{"compound": "HfTa2Ir3Ge3", "space_group": "Imm2", "method": "PBE", "cell volume per atom [Å^3/atom]": 18.6}